* rhombohedral KIrS2 in R3m, No. 160, (11-20)-oriented surface, 9.2 Å thick layer: r2SCAN conduction band minimum below the vacuum level 2.97 eV
* triclinic GaAl4BP6 in P1, No. 1, Pb_Al (site 2 of 4), 1 out of 8: WC (remark: doubtful: it includes the strain energy of another functional's geometry) substitutional energy 2.28 eV
* ScVO3 in Pnma, (001) surface, 5.0 Å film: r²SCAN+rVV10 calculated band gap 0.51 eV
* Ti3Co2Al in P4/mmm, (110) surface, 6.0 Å film: PBEsol surface energy γ 1.96 J/m^2
* monoclinic Sc3RhNi2Si2Ge in Pm, No. 6: LAK (remark: doubtful: it includes the strain energy of another functional's geometry) ΔEf -0.84 eV atom⁻¹
* orthorhombic K2CdSn in Cmcm, No. 63: r²SCAN0 calculated largest gap near EF 0.970 eV, calculated HOMO-LUMO gap 0.970 eV
* TaCu2 in P6/mmm, (11-20) surface, 4.2 Å film: rev-vdW-DF2 vacuum work function 4.90 eV
* CaLa2P, film with its surfaces parallel to the (11-20) planes, about 8 Å thick, orientation given in the ordered crystal's axes, with magnesium in place of the outermost calcium: PBEsol average distance from each atom to its closest neighbor 2.910 Å, thickness d from the bottommost to the topmost atom 6.095 Å, substituent–host NN distance in the slab 3.288 Å
* monoclinic Ta2NbW3C6 in Cm, No. 8, Hf_W (site 2 of 3), 1 out of 6: MS-PBEl (remark: doubtful: it includes the strain energy of another functional's geometry) substitutional energy 0.28 eV
* triclinic ZnHgGe2P3As in P1, No. 1: HSE06 electron band mass 0.09 mₑ
* tetragonal Nb2Sn in I4/mmm, No. 139, v_Nb^{0}, periodic cell with 27 atoms: HSE06 electronic density of states near the Fermi level (within about 0.4 eV) 0.409 states/eV per atom
* ScAlO3, film with its surfaces parallel to the (010) planes, ≈8-Å-thick layer, indices in the ordered crystal's lattice basis: r2SCAN valence band maximum below the vacuum level 5.65 eV